DFT results

Q: What does MACE-MPA-0 (machine-learned potential) give for Ni3Co in I4/mmm, #139 (under uniaxial strain of +2% in the [001] direction)?
A: The strain energy per atom is 2.734 meV per atom and the uniaxial stress σ (positive in tension) is 4.078 GPa.

Q: What does PBEsol give for MgSO4 in Cmcm (-0.5% biaxial strain in the (001) plane)?
A: The strain energy per atom is 0.479 meV per atom and the half-trace of the in-plane stress tensor (compression negative) is -1.014 GPa.

Task: estimate the GFN1-xTB (tight binding) result for a two-dimensional (2D) nanosheet of PtZrS2Se2 (+0.8% equibiaxial in-plane strain).
Answer: strain energy per atom 0.759 meV per atom and mean normal membrane stress (tension positive) 0.399 N/m

Q: What does PBEsol give for wurtzite GaN in P63mc (+3% biaxial strain in the (0001) plane)?
A: The strain energy per atom is 23.77 meV per atom.

Task: estimate the PBE result for Cu5Mg2 in I4/mmm, #139 (biaxially strained by +1.5% in the (001) plane) (remark: doubtful).
Answer: strain energy per atom 1.275 meV per atom

Task: estimate the PBEsol result for MgHg2STe2 in Imm2, #44 (under uniaxial strain of -1% in the [100] direction).
Answer: strain energy per atom 0.423 meV per atom and uniaxial stress σ (positive in tension) -0.440 GPa

Task: estimate the CHGNet 0.3.0+D3(BJ) (machine-learned potential) result for ordered In0.4Ga0.4Al0.2N in C222_1, #20 (under uniaxial strain of +0.5% in the [010] direction).
Answer: strain energy per atom 0.060 meV per atom and uniaxial stress σ (positive in tension) 0.367 GPa

Task: estimate the PET-OMat-S (machine-learned potential) result for LiLaBi2 in P4/nmm (+0.75% uniaxial strain along [110]).
Answer: strain energy per atom 0.392 meV per atom and uniaxial stress σ (positive in tension) 0.492 GPa

Q: What does PET-OMat-S (machine-learned potential) give for 24R-ZnS in R3m (+3% biaxial strain in the (11-20) plane, other dimensions held)?
A: The strain energy per atom is 17.44 meV per atom and the half-trace of the in-plane stress tensor (compression negative) is 4.312 GPa.

Q: What does CHGNet 0.3.0 (machine-learned potential) give for SnZr2HfO8 in Amm2, #38 (biaxially strained by +0.5% in the (010) plane)?
A: The strain energy per atom is 0.317 meV per atom and the half-trace of the in-plane stress tensor (compression negative) is 0.900 GPa.

Task: estimate the CHGNet 0.3.0 (machine-learned potential) result for ordered W0.5Mo0.5O3 in P4cc, #103 (biaxially strained by -1.5% in the (100) plane) (remark: doubtful).
Answer: strain energy per atom 4.134 meV per atom and half-trace of the in-plane stress tensor (compression negative) -3.073 GPa

Q: What does MACE-MPA-0 (machine-learned potential) give for Zn5CdS3Se3 in P3m1, #156 (sheared by +0.75% between the [1-100] and [11-20] axes)?
A: The strain energy per atom is 0.119 meV per atom and the shear stress is 0.221 GPa.

Q: What does PET-OMat-S (machine-learned potential) give for GeSiS4 in I-4 (+3% uniaxial strain along [001])?
A: The strain energy per atom is 1.267 meV per atom and the uniaxial stress σ (positive in tension) is 0.554 GPa.

Q: What does PBE give for Te3MoO12 in R-3 (+0.5% biaxial strain in the (0001) plane)?
A: The strain energy per atom is 0.266 meV per atom and the half-trace of the in-plane stress tensor (compression negative) is 0.978 GPa.

Q: What does rev-vdW-DF2 give for ordered GeS0.25Se0.75 in Pm, #6 (biaxially strained by -3% in the (001) plane, cell otherwise fixed)?
A: The strain energy per atom is 14.94 meV per atom and the half-trace of the in-plane stress tensor (compression negative) is -3.676 GPa.

Task: estimate the PET-OMat-S (machine-learned potential) result for ordered Rb0.5K0.5CaF3 in Fm-3m, #225 (under uniaxial strain of +2% in the [001] direction).
Answer: strain energy per atom 1.995 meV per atom and uniaxial stress σ (positive in tension) 1.705 GPa

Q: What does rigid-ion Morse (force field) give for ZrSi3O8 in Fmm2, #42 (biaxially strained by +1.5% in the (100) plane)?
A: The strain energy per atom is 3.835 meV per atom and the half-trace of the in-plane stress tensor (compression negative) is 1.966 GPa.

Q: What does MACE-MPA-0 (machine-learned potential) give for Al2Cr3TiC2 in P3m1, #156 (under uniaxial strain of +3% in the [11-20] direction)?
A: The strain energy per atom is 8.039 meV per atom and the uniaxial stress σ (positive in tension) is 7.239 GPa.

Task: estimate the PET-OMat-S (machine-learned potential) result for O3-NaScO2 in R-3m (+3% biaxial strain in the (0001) plane).
Answer: strain energy per atom 19.71 meV per atom and half-trace of the in-plane stress tensor (compression negative) 8.341 GPa

Task: estimate the PET-OMat-S (machine-learned potential) result for Ru3LaSi2 in P6/mmm, #191 (biaxially strained by +2% in the (10-10) plane).
Answer: strain energy per atom 12.11 meV per atom and half-trace of the in-plane stress tensor (compression negative) 5.389 GPa

Task: estimate the r²SCAN+rVV10 result for magnesium iodide in R-3m, #166 (biaxially strained by +3% in the (0001) plane).
Answer: strain energy per atom 10.84 meV per atom and half-trace of the in-plane stress tensor (compression negative) 1.622 GPa

Task: estimate the GFN1-xTB (tight binding) result for zincblende boron phosphide in F-43m, #216 (under uniaxial strain of -4.5% in the [111] direction).
Answer: strain energy per atom 28.98 meV per atom and uniaxial stress σ (positive in tension) -17.55 GPa

Q: What does PBEsol give for ordered Hf0.5Zr0.5O2 in P-4m2, #115 (sheared by +1.5% between the [001] and [110] axes)?
A: The strain energy per atom is 0.239 meV per atom and the shear stress is 0.447 GPa.

Q: What does MEAM (force field) give for FeCo in Cmmm, #65 (under uniaxial strain of +1.5% in the [001] direction)?
A: The strain energy per atom is 1.785 meV per atom and the uniaxial stress σ (positive in tension) is 3.372 GPa.

Task: estimate the non-SCC DFTB (tight binding) result for alpha-quartz SiO2 in P3221 (+2.4% biaxial strain in the (0001) plane, other dimensions held).
Answer: strain energy per atom 3.206 meV per atom and half-trace of the in-plane stress tensor (compression negative) 1.658 GPa

Task: estimate the PBE result for Al2ScN3 in Cm, #8 (under uniaxial strain of +1.2% in the [100] direction).
Answer: strain energy per atom 0.972 meV per atom and uniaxial stress σ (positive in tension) 2.266 GPa

Q: What does PET-MAD-S 1.6 (machine-learned potential) give for ordered Ta0.5Nb0.5As0.5P0.5 in Imm2, #44 (biaxially strained by +1% in the (001) plane)?
A: The strain energy per atom is 3.177 meV per atom and the half-trace of the in-plane stress tensor (compression negative) is 3.034 GPa.

Q: What does PET-OMat-S (machine-learned potential) give for MnP-type PtGe in Pnma (+2.25% biaxial strain in the (001) plane)?
A: The strain energy per atom is 9.743 meV per atom and the half-trace of the in-plane stress tensor (compression negative) is 3.927 GPa.

Task: estimate the PET-MAD-S 1.6 (machine-learned potential) result for Sc2In3GaN6 in Cm (-2.4% biaxial strain in the (001) plane).
Answer: strain energy per atom 14.83 meV per atom and half-trace of the in-plane stress tensor (compression negative) -8.578 GPa

Task: estimate the MACE-MPA-0 (machine-learned potential) result for tungsten trioxide in Cmcm, #63 (under uniaxial strain of -1% in the [100] direction).
Answer: strain energy per atom 0.815 meV per atom and uniaxial stress σ (positive in tension) -1.824 GPa

Q: What does CHGNet 0.3.0 (machine-learned potential) give for BeZrSi in P6_3/mmc, #194 (biaxially strained by -1.5% in the (10-10) plane)?
A: The strain energy per atom is 3.452 meV per atom and the half-trace of the in-plane stress tensor (compression negative) is -2.562 GPa.

Task: estimate the rigid-ion Morse (force field) result for MgZnSn2O6 in R3 (+2% biaxial strain in the (0001) plane).
Answer: strain energy per atom 9.444 meV per atom and half-trace of the in-plane stress tensor (compression negative) 6.525 GPa